1. Ca3BBiO3 (P63/mmc), on the lattice of Ca3BSbO3: DFT (PBEsol) lowest optical phonon at the zone centre (negative if imaginary) 56.61 cm⁻¹, mean electronic relative permittivity 6.038, long-wavelength refractive index (mean over directions) 2.457, birefringence (extraordinary less ordinary index) -0.161
2. Al2PSb (Pmc2_1, No. 26), at 2 GPa: PET-MAD-S 1.6 (machine-learned potential) volume 24 Å³/atom
3. Nb3Cu (Pm-3n, No. 223): MS2 volume 16 Å³/atom
4. Ba2AuAl7 (P-4m2): DFT (PBEsol) density of states within about 0.2 eV of the Fermi level 0.334 states/eV per atom
5. GaAl3P3N (Amm2, No. 38): BEEF-vdW bulk modulus 87 GPa
6. TaPtPd4 (P2/m, No. 10): AM05 density of states within about 0.4 eV of the Fermi level 0.625 states/eV per atom
7. InGa2As2Sb (P3m1, No. 156): DFT (PBEsol) formation energy -0.1 eV/atom
8. W2NbSi6 (Fmmm, No. 69): r2SCAN+SOC formation energy -0.3 eV/atom
9. Rh3CuNi4 (P4/mmm, No. 123), on the lattice of Rh3CuAl4: MS1 density of states within about 0.2 eV of the Fermi level 1.218 states/eV per atom, spin polarisation near the Fermi level -16.05 %, largest spin moment on one atom 0.907 μB
10. TaNbAsN (Pc, No. 7): HISS volume 16 Å³/atom
11. Ag3SO4F (P-43m, No. 215), at 16 GPa: HISS calculated smallest direct gap 4.864 eV
12. Ti4ZnC2S (P-6m2, No. 187), on the lattice of V4ZnC2S: SG4 density of states within about 0.2 eV of the Fermi level 0.523 states/eV per atom